Task: estimate the r2SCAN result for a small electron polaron in Ag2ZnGeSe4 (space group #82) (remark: no self-trapped carrier was found).
Answer: trapping energy E_trap 0.00 eV

Q: What does r2SCAN give for the (001) face of ordered In0.75Al0.25N (space group #8) (terminated by a half-occupied layer of In, with In and N beneath)?
A: The work function Φ is 4.64 eV.

Q: What does r2SCAN+rVV10 with HSE06 band edges give for a barium-site vacancy (V_Ba) in Ba3In2P4 (space group #15) (at (0, 0.1, 0.25) on a 4e lattice site)?
A: The emission linewidth at 300 K for electron capture by the +4 charge state is 0.44 eV.

Task: estimate the r2SCAN+U result for a neutral vanadium-site vacancy (v_V) in Mg2VO3 (space group #71) (vanadium chemical potential at its upper limit).
Answer: formation enthalpy 1.26 eV

Q: What does r2SCAN+rVV10 give for Cr2VTe6 (space group #12)?
A: The E_exf per unit area is 24.1 meV/Å^2, the exfoliation energy is 100 meV atom⁻¹, the monolayer density of states at the Fermi level is 0.30 per eV per atom, the work function W of the 2D sheet is 5.32 eV and the net magnetic moment of the monolayer is 6.35 μB per formula unit.

Task: estimate the r2SCAN result for the (100) surface of Ba2V2O7 (space group P-1) (ending in half a plane of O over O, from the bulk band edges).
Answer: conduction band minimum below the vacuum level 3.44 eV

Task: estimate the r2SCAN result for the (001) surface of scheelite LuNbO4 (space group I41/a) (ending in 2 O over LuNb).
Answer: theoretical surface gap 4.03 eV

Task: estimate the r2SCAN+rVV10 with HSE06 band edges result for a sulfur-site vacancy (V_S) in CdZn4Te4S (space group #44).
Answer: ZPL for capture of a valence-band hole (initial charge state -1) 1.57 eV, Franck–Condon relaxation energy on hole trapping by the -1 charge state 0.50 eV, average phonon energy ⟨ħω⟩ for hole trapping at a defect of charge -1 12 meV, lower-bound Huang-Rhys factor for capture of a hole by the defect with charge -1 43.3, classical barrier height E_b for nonradiative h⁺ capture at q = -1 0.58 eV and emission maximum assuming radiative hole capture by a center of charge -1 1.07 eV

Q: What does r2SCAN give for the (110) face of anduoite (RuAs2) (As-terminated, with As and 2 Ru beneath)?
A: The surface energy per unit area is 1.58 J/m^2.

Task: estimate the HSE06 result for the magnesium-fluorine pair (Mg_Ga–F_N) in wurtzite GaN (space group #186).
Answer: (1+/1-) CTL above the VBM 3.05 eV and (1+/1-) CTL below the CBM 0.14 eV

Q: What does r2SCAN+rVV10 with HSE06 band edges give for a nitrogen-site vacancy (V_N) in C9H10N4S2 (space group #2) (2i, frac. coords. 0.39 0.29 0.87, atomic μ fixed by the host's decomposition phases)?
A: The defect formation energy of the +1 charge state for E_F at the valence band edge is 2.82 eV, the defect formation energy of the 0 charge state for E_F at the valence band edge is 3.67 eV, the defect formation energy of the -1 charge state for E_F at the valence band edge is 4.99 eV and the defect formation energy of the -2 charge state for E_F at the valence band edge is 9.68 eV.

Q: What does r2SCAN give for the (11-20) face of Sr2BiIrO6 (space group #148) (O-terminated, with O and O beneath)?
A: The displacement of surface oxygen atoms away from the middle of the slab is -0.51 Å.